Computed values

DFT (r2SCAN) predicts that YFe4Al8 in I4/mmm has a magnetisation of 0.43 T and a spin polarisation at Fermi level of -45 %.

DFT (r2SCAN) predicts that monoclinic Y₈CoCu₂ in C2/m has a magnetisation of 0.038 T and a spin polarisation at Fermi level of 29 %.